Computed values

melt-quenched amorphous InGaZnO4 (quench rate 3 K/ps), O atom (bonded to 1 In, 2 Ga and 1 Zn; 2.91 Å from the defect) at interstitial H (charge -1; as H on metal; nearest metals Zn at 1.8 Å, Zn at 2.0 Å, Ga at 2.0 Å, Ga at 2.8 Å and Zn at 3.1 Å)
functional: LAK on r2SCAN geometries
remark: such values missed their lab check; a learned potential made the glass; usually not the lowest form at this charge
¹⁷O C_Q: 3.38 MHz

Li2PtIn (F-43m), after r2SCAN structural relaxation
functional: r2SCAN + Boltzmann transport with a constant relaxation time
remark: this method missed its lab check on Hall coefficients for a constant mean free path; the mean Hall coefficient's sign depends on the scattering that is assumed
normal Hall coefficient at 295 K (low field, negative for n-type conduction): 0.833 ×10⁻¹⁰ m³/C

Mg and Nb co-doped wurtzite GaN (33.3% and 16.7% of cation sites, respectively), unstressed, disorder represented by a single Ga24Mg16Nb8N48 quasirandom cell
functional: r2SCAN+rVV10
remark: the same calculation in HSE06 missed its lab check
calculated band gap (counting any defect levels): 1.52 eV

dissociation of H from adsorbed AlH2(CH3CH(CH3)O), leaving AlH(CH3CH(CH3)O)* with H* also adsorbed, on the Al-terminated (110) facet of Al3Ti
functional: harmonic transition-state theory on r2SCAN+rVV10//rev-vdW-DF2
remark: the same calculation in rev-vdW-DF2 missed its lab check on barriers
log10 of the forward rate constant in s⁻¹ at 200 °C: 9.4
log10 of the forward rate constant in s⁻¹ at 300 °C: 10.1
log10 of the forward rate constant in s⁻¹ at 400 °C: 10.6
log10 of the backward rate constant in site⁻¹ s⁻¹ at 300 °C and unit coverages: 10.1
log10 of the probability of reaction per surface impingement from the gas at 300 °C: 0.0

antipolar Pbca phase of ZrO2 with 12.5% of the cations replaced by Ge, layer by layer, in adjacent cation planes normal to the b axis of the ferroelectric phase, Zr28Ge4O64 supercell, zero stress
functional: DFT-LDA
remark: not checked against measurements
pseudocubic short-axis length: 4.959 angstrom
intermediate edge length of the pseudocubic cell: 5.011 angstrom
max(apc, bpc, cpc): 5.175 angstrom

P substituting for Si at the Σ11 (113)[1-10] symmetric tilt grain boundary in fluorite CoSi2, 1.07 solute atoms per nm²
functional: r2SCAN meta-GGA
minimum P-Co distance: 2.16 angstrom
minimum P-Si distance: 2.18 angstrom
additional expansion perpendicular to the boundary plane vs. the clean boundary: -0.01 angstrom

the reaction CH2CHCH2* → CH2CH* + CH2* on Co/Si-terminated CoSi(100)
functional: r2SCAN+rVV10//rev-vdW-DF2
remark: not checked against measurements; the slab's lower magnetic state isn't used
ΔE_rxn (species adsorbed separately): 0.39 eV

MoSi2(110) surface step SiCl2I2(a) → SiCl2I(a) + I(a) (tetragonal phase, Mo/Si-terminated)
functional: RPBE//rev-vdW-DF2
remark: the barrier may be too low, as DFT didn't follow the whole path
barrier height from the adsorbed reactant to the transition state: 0.25 eV
transition-state level on the energy profile, with the gas-phase reactant as zero: -0.90 eV

fluorinated rutile SnO2 (110) facet with 9.3 × 10¹⁴ F atoms/cm², reaction SnH2* + 2 F* → Sn vacancy + SnH2F2(g) at a top Sn atom (originally bonded to 5 O and 1 F), surface area of 1.29 nm² per cell
functional: HSE06-D3(BJ)//r2SCAN+rVV10
remark: not checked against measurements; a state may be metastable; sensitive to the slab's thickness
desorption energy of the volatile etch product: 3.43 eV

180° DW on (100) in o-Hf0.5Zr0.5O2 (Pca21), with the tetragonal pattern kept and the polar layers shifted by half a cell, cations ordered in planes that alternate along a
functional: r2SCAN meta-GGA
remark: not checked against measurements; the cell's two walls may interact
EDW: 375.5 mJ/m²
wall-migration barrier for the entire wall advancing one step, each O staying in its own cation tetrahedron: 8.4 mJ/m²

amorphous HfO2 with 6.7 OH per nm², (cyclopentadienyl)tris(dimethylamido)hafnium adsorbed on a full inhibitor layer of isopropanol (bound by iPrOH + OH* → C3H7O* + H2O; 5.0 per nm²), 1.19 nm² cell, gas at 10 Pa
functional: transition-state theory on optB88-vdW//r2SCAN+rVV10
remark: not checked against measurements; one patch of a glass that a learned potential made; with estimated vibrations
log10 θeq of the intact molecule at 250 °C, neglecting reactions: -6.2

restructured amorphous SiO2 surface bearing free OH groups following uptake of 0.7 HCl per nm², surface area of 1.45 nm² per cell
functional: r2SCAN+rVV10
remark: a rebuilt layer, which a real surface needn't reach; one patch of a glass that a learned potential made
broken back-bond count per simulation cell: 2

TiN (100), bare, inhibitor layer of butylsilane (bound by SiH3(nBu) → SiC4H11* + ½ H2), A = 1.78 nm² per cell
functional: r2SCAN+rVV10
remark: this method missed its lab check on layers' densities and losses
differential adsorption reaction energy per molecule, 0 → 0.6 molecules/nm² (negative = exothermic): -0.76 eV
differential adsorption reaction energy per molecule, 0.6 → 1.1 molecules/nm² (negative = exothermic): -0.89 eV
differential adsorption reaction energy per molecule, 1.1 → 1.7 molecules/nm² (negative = exothermic): -0.94 eV
differential adsorption reaction energy per molecule, 1.7 → 2.2 molecules/nm² (negative = exothermic): -0.83 eV

shorted Hf0.5Zr0.5O2-based FeCAP (Pca21 phase, (111) orientation) with Rh(111) electrodes, 6 cation planes thick, ordered alloy, fcc Rh strained to fit the film, abrupt single-domain model, polarization counted from cubic fluorite, polarized from bottom to top, with one O vacancy just under cation plane 2 from the bottom (by its place in the cubic fluorite), on a site that is fourfold in the bulk, one per 45 Å², neutral cell, planes counted from the interface that the polarization points away from
functional: r2SCAN+rVV10
remark: not checked against measurements; the defect is spread over several sites
g(EF) for cation layer 1: 0.075 per eV per cation
g(EF) for cation layer 2: 0.0030 per eV per cation
g(EF) for cation layer 3: 0.00013 per eV per cation
g(EF) for cation layer 4: 0.00023 per eV per cation
g(EF) for cation layer 5: 0.0046 per eV per cation
g(EF) for cation layer 6: 0.079 per eV per cation

WSi2 (I4/mmm), unsupported nanowire of diameter 0.77 nm with its axis along [001], made, W9Si18 per period, 27 atoms in total
functional: r2SCAN meta-GGA
remark: this method missed its lab check on elements' work functions; magnetic here, unlike the bulk, perhaps spuriously; not relaxed again in its lowest spin state
work function: 4.61 eV

isolated slab with 6 metal-atom layers built from bulk ferroelectric Pca21 HfO2 in the (001) orientation, polar direction c, 1×2 lateral cell, positive face capped with 2 OH⁻ and negative face with 2 H⁺, 2 La atoms on the Hf sublattice and 1 vacant O site per 52 Å² cell, dopants confined to the outermost cation layer of the positive-polarity face
functional: r2SCAN+rVV10
remark: not checked against measurements
mean effective coordination number (ECoN) of La: 6.1
average La bond length: 2.457 angstrom
average net Bader charge per La atom: 2.17 e
La–La nearest-neighbour separation: 3.67 angstrom
shortest La–V_O distance: 2.20 angstrom
mean Δ(bond vector) far from dopants: 0.02 angstrom

organosilicate glass (SiCOH) with CH2 as a quarter of its bridges (modelled as Si32C16O48H32), reaction Si-O + HCl → Si-Cl + H-O of one molecule with one Si-O bond, at one 1.63 Å bond picked for a low transition state, with the attacked Si bonded to 2 O and 2 C, and the leaving O to 2 Si at an angle of 134° to the bond
functional: r2SCAN+rVV10
remark: this method missed its lab check on reaction energies; the glass is a bond-switching model; the attacked bond doesn't fully break
ΔE_rxn (vs. free molecule + empty glass, negative = favourable): 0.60 eV

hydroxylated (0001) surface of α-Al2O3 with a bridging OH density of 15.3 nm⁻², surface O atom (bonded to 2 Al, and to Si of the adsorbate; accepting an H bond from O; 0.1 Å above the adsorbate-free surface's top heavy atom) beside the adsorbed product of the step O-H* + SiH2(NEt2)2 → O-SiH2(NEt2)* + HNEt2, coverage = 0.73/nm2
functional: r2SCAN on r2SCAN+rVV10 geometries
remark: the product may have lower forms
ground-state QTAIM charge of O: -1.64 e
O Bader charge (core-hole state, incl. hole charge): -0.95 e

the gas-phase insertion GeH4 + GeH2 → GeH3GeH3
functional: ωB97M-V//ωB97X-D3(BJ)
remark: this method missed its lab check on activation energies; part of the path wasn't followed, so the barrier may be higher
ΔH‡(298 K) from separated reactants on the singlet surface: -23.2 kJ/mol

CHNHCHC adsorbed on Ni(111)
functional: RPBE//rev-vdW-DF2
remark: the same calculation in rev-vdW-DF2 missed its lab check
formation energy (gas-phase references: CH4, NH3, H2): 5.40 eV

Cu (Fm-3m), solute Al atoms
functional: RPBE on r2SCAN geometries
remark: the same calculation in r2SCAN missed its lab check on differences between solutes
equilibrium Ea for diffusion via vacancies, from the ground-state site: 1.57 eV

aqueous half-reaction [MoO2(OH)(H2O)3]⁺ + e⁻ ⇌ [MoO(OH)3(H2O)] + H2O
functional: r2SCAN-D4/SMD//B3LYP-D4 with 12 explicit outer waters
remark: the method's mean absolute error on like measurements is 0.30 V
E° vs SHE: -0.22 V

AlP (F-43m), interstitial Na at the intrinsic stacking fault on (111), charge +1
functional: r2SCAN (VASP)
Bader charge of Na at the lowest-energy site in the fault: 0.8 e
minimum Na–P separation for the most stable site within the fault: 2.613 angstrom
QTAIM charge of Na at a site remote from the fault: 0.8 e
d_min(Na–Al) far from the fault: 2.578 angstrom

pair of neutral Rh and In atoms in vacuum, lowest electronic state found, head-on collision, vs. center-of-mass energy
functional: scalar-relativistic PBE0
remark: not checked against measurements
minimum internuclear distance at a collision energy of 1 eV: 1.954 angstrom
minimum internuclear distance at a collision energy of 3 eV: 1.862 angstrom
minimum internuclear distance at a collision energy of 10 eV: 1.687 angstrom
minimum internuclear distance at a collision energy of 30 eV: 1.475 angstrom
minimum internuclear distance at a collision energy of 100 eV: 1.205 angstrom
minimum internuclear distance at a collision energy of 300 eV: 0.949 angstrom

thermal ALD of TaSi2 on Si-terminated TaSi2(10-12) from TaF5, then SiH3N(CH3)2, doses: 10 Pa for 2 s then 100 Pa for 10 s, with 5 s purges
functional: a mean-field microkinetic model on rev-vdW-DF2 (worse than guessing on published processes)
remark: this model missed its lab check; some by-products' volatility is assumed; saturation is unsure, as dense layers rebuild the surface; no growth of TaSi2, with solid C favoured; that may be false, as this functional puts deposition too far uphill; not yet steady
net number of Si atoms deposited per unit area per cycle at 300 °C: 0.0055 atoms/nm²
net number of Ta atoms deposited per unit area per cycle at 300 °C: 0.00 atoms/nm²
net number of Si atoms deposited per unit area per cycle at 400 °C: 0.028 atoms/nm²
net number of Ta atoms deposited per unit area per cycle at 400 °C: 0.014 atoms/nm²

Sr-substituted m-phase ZrO2 (P21/c) with a Sr cation fraction of 3.12% and a compensating O-vacancy fraction of 1.56%, epitaxially strained to the (001) plane of the polar phase at -3% biaxial strain, in its own lowest-energy orientation, single Zr31SrO63 SQS
functional: r2SCAN+rVV10
remark: not checked against measurements
one third of the trace of the static dielectric tensor at fixed strain: 18.8
static κ normal to the film at fixed strain, long axis out-of-plane, 2-fold axis in-plane: 16.5
average high-frequency dielectric constant ε∞: 4.88
lowest principal low-frequency permittivity at constant strain, electronic plus ionic: 16.2
middle eigenvalue of the static dielectric tensor at fixed strain: 19.6
largest eigenvalue of the static dielectric tensor at fixed strain: 20.6

amorphous In-Ga-Zn oxide (In:Ga:Zn = 1:3:6), O atom (bonded to 1 In, 1 Ga and 2 Zn; 3.09 Å from the defect) at an O vacancy (charge 0; the missing O was bonded to 1 Ga and 3 Zn; nearest metals Zn at 1.5 Å, Zn at 1.6 Å, Zn at 1.9 Å, Ga at 2.6 Å and Zn at 3.1 Å)
functional: r2SCAN meta-GGA
remark: such values missed their lab check; a learned potential made the glass; includes a lasting rearrangement of the glass
¹⁷O C_Q: -1.74 MHz
asymmetry ηQ of the quadrupole coupling tensor: 0.85

O vacancy filled by one H in amorphous In-Ga-Zn oxide, In:Ga:Zn atomic ratio 3:2:1, averaged across sites
functional: DD-PBE0
remark: a learned potential made the glass; not checked against measurements
reaction energy per H for filling the vacancy from H2 gas (negative = favorable), charge state 0 when empty and +1 when filled, Fermi level at the CBM: -0.13 eV
reaction energy per H for filling the vacancy from H2 gas (negative = favorable), charge state +2 when empty and +1 when filled, Fermi level at the CBM: -0.64 eV

Si3Ge (P-4m2) with Al on 1.56% of the Ge sites (1.9×10²⁰ cm⁻³), ordered alloy, periodic array of neutral dopants, at the undoped r2SCAN lattice, no spin-orbit coupling
functional: r2SCAN meta-GGA
remark: not checked against measurements
EV(doped) − EV(undoped) with the host cores aligned: 0.041 eV
retained spectral weight at the valence band maximum (VBM): 93 %
atom-projected weight of Al at the valence band edge EV: 1.2 %
change in CBM energy due to doping, with the host atom cores as reference: 0.019 eV
fraction of spectral weight preserved at the conduction band edge: 99 %
percentage contribution of aluminum to the conduction band minimum (CBM): 0.3 %

amorphous Si3N4 with 4.3 NH2 and 4.3 NH per nm², reaction Si(nBu)(OH)3 → C4H11O3Si* + H* (by O-H scission, opening one of the surface's Si-N bonds; Si(nBu)(OH)3 = butyltrihydroxysilane), 1.16 nm² cell
functional: rev-vdW-DF2//r2SCAN+rVV10
remark: r2SCAN+rVV10 missed its lab check on barriers; crowded by its periodic images; its edge-sharing tetrahedra may be unusually reactive; one patch of a glass that a learned potential made; the slab has a lower form
ETS − EIS, with the adsorbed state as initial state (IS): 0.94 eV
ΔE‡ relative to the separated reactants: -0.37 eV

AlH3(N(CH3)3) adsorbed on Al/Ni-terminated NiAl(110) precovered with 1.2 acac per nm², 1.64 nm² cell, acac: acetylacetonate
functional: RPBE//rev-vdW-DF2
remark: the same calculation in rev-vdW-DF2 missed its lab check on clean surfaces; the clean surface's cell may differ in width
change in E_ads with respect to the pristine surface (positive = less strongly bound): 0.14 eV

gas-phase dissociative ionization e⁻ + Mo(NtBu)2F2 → Mo(NtBu)2F + F⁺ + 2 e⁻
functional: PBE0-D3(BJ)//ωB97X-D3(BJ)
remark: not checked against measurements
thermochemical threshold Eth(0 K): 22.79 eV